We ran WC on a (001) film of Co2CuAl (about 8 Å thick (on the ordered crystal's own axes), with In for the outermost Al) and found that its work function is 4.40 eV.